Crystal	Space group	System	Method	Density of states within about 0.4 eV of the Fermi level [states/eV per atom]
ScSe	P6_3/mmc	O_i⁰, 36-atom cell	DFT (PBEsol)	0.606
Mg2Si	Pnma	Al_Si, 1 in 16	HSE06 hybrid DFT	0.181
PtNiGe2	P2_1/m	-	HISS	0.244
Ag6SnSb	P4/mmm	-	HSEsol	0.236
SrNi2Si2	I4/mmm	-	DFT (PBEsol)	0.627
Zr4N3	P-1	C_N (site 1 of 2), 1 in 12	vdW-DF3-opt1	0.376
Mg2ZnGa9	P4/mmm	Cd substituting for Ga (site 3 of 4), 1 in 18	r2SCAN+D3(BJ)-ATM	0.325
Ca4Ir(001)	I4_1/amd	8.1 Å film	r2SCAN meta-GGA	0.645